Simulation summary

crystal; symmetry; case; functional; remark; result
RbK2Mn2F7; I4/mmm; Mn-site Ga (Ga_Mn), sublattice concentration 1/4; HSE; "not the ground state; doubtful"; calculated widest gap near the Fermi level 1.326 eV
BiTe2; C2/m; sheet, 1 layer; HSE06+D3(BJ); -; ionization potential 5.28 eV